1. C10H8AgN2O10V4 (space group P-1): r²SCAN+rVV10 mean Ag Bader volume 23.1 Å^3, mean V Bader volume 7.4 Å^3, mean C Bader volume 9.6 Å^3, mean O Bader volume 16.1 Å^3, mean N Bader volume 12.3 Å^3, mean H Bader volume 5.5 Å^3
2. tetragonal ordered Rb0.5Na0.5SH (space group I4/m): DFT-r2SCAN mean Bader charge on rubidium atoms 0.82 e, mean Bader charge on sodium atoms 0.86 e, mean Bader charge on hydrogen atoms -0.05 e, mean Bader charge on sulfur atoms -0.79 e